DFT results

r2SCAN meta-GGA predicts that the (100) surface of Ca2LaV2O7 (Cmc21) (slab: large) has an adsorption energy of H by r2SCAN of 0.04 eV.
r2SCAN meta-GGA gives the (101) CoNiSi4 surface (#123) (slab: large) an adsorption energy of H by r2SCAN of -0.33 eV.
r2SCAN meta-GGA predicts that the (012) Ni4GaGe3 surface (#11) (slab: large) has an adsorption energy of H by r2SCAN of -0.18 eV, an adsorption energy of CO by r2SCAN of -1.35 eV and an adsorption energy of H less that of CO by r2SCAN of 1.17 eV.
r2SCAN meta-GGA gives the (001) HfTiSiS2 surface (#129) (slab: large) an adsorption energy of H by r2SCAN of 0.35 eV, an adsorption energy of CO by r2SCAN of -0.79 eV and an adsorption energy of H less that of CO by r2SCAN of 1.14 eV.
r2SCAN meta-GGA predicts that the (10-110) Zr5C4N surface (#166) has an adsorption energy of H by r2SCAN of -0.54 eV, an adsorption energy of OH by r2SCAN of -1.02 eV and an adsorption energy of H less that of OH by r2SCAN of 0.48 eV.
r2SCAN meta-GGA gives the (110) Zr5Te4 surface (#87) an adsorption energy of H by r2SCAN of -0.74 eV, an adsorption energy of N by r2SCAN of -0.63 eV and an adsorption energy of H less that of N by r2SCAN of -0.11 eV.
r2SCAN meta-GGA predicts that the (001) Mn2B surface (#129) (slab: large) has an adsorption energy of H by r2SCAN of -0.15 eV, an adsorption energy of Cl by r2SCAN of -0.53 eV and an adsorption energy of H less that of Cl by r2SCAN of 0.38 eV.
r2SCAN meta-GGA predicts that the (0001) surface of YCo3GeB (P6/mmm) has an adsorption energy of H by r2SCAN of -0.63 eV, an adsorption energy of S by r2SCAN of -2.19 eV and an adsorption energy of H less that of S by r2SCAN of 1.56 eV.
r2SCAN meta-GGA gives the (0001) GeIrO2 surface (#147) (slab: large) an adsorption energy of H by r2SCAN of -0.51 eV.
r2SCAN meta-GGA gives the (111) IrGa2 surface (#225) an adsorption energy of H by r2SCAN of -0.34 eV.
r2SCAN meta-GGA gives the (20-21) ZrIr3B4 surface (#176) an adsorption energy of H by r2SCAN of -0.49 eV, an adsorption energy of S by r2SCAN of -2.07 eV and an adsorption energy of H less that of S by r2SCAN of 1.58 eV.
r2SCAN meta-GGA gives the (001) surface of LiThB4C4 (P4/mnc) an adsorption energy of H by r2SCAN of -1.03 eV, an adsorption energy of CH3 by r2SCAN of -0.62 eV and an adsorption energy of H less that of CH3 by r2SCAN of -0.41 eV.
r2SCAN meta-GGA predicts that the (001) TiGeSb surface (#129) (slab: large) has an adsorption energy of H by r2SCAN of -0.09 eV.
r2SCAN meta-GGA predicts that the (011) Co8Ge3As5 surface (#6) (slab: large) has an adsorption energy of H by r2SCAN of -0.39 eV, an adsorption energy of S by r2SCAN of -1.27 eV and an adsorption energy of H less that of S by r2SCAN of 0.88 eV.
r2SCAN meta-GGA predicts that the (0001) Co3Ge2Sb surface (#191) (slab: large) has an adsorption energy of H by r2SCAN of -0.91 eV, an adsorption energy of Cl by r2SCAN of -1.30 eV and an adsorption energy of H less that of Cl by r2SCAN of 0.39 eV.
r2SCAN meta-GGA gives the (010) surface of Ti8Ir4PtAu3Zn2 (Cmmm) an adsorption energy of H by r2SCAN of 0.11 eV, an adsorption energy of OH by r2SCAN of -0.26 eV and an adsorption energy of H less that of OH by r2SCAN of 0.37 eV.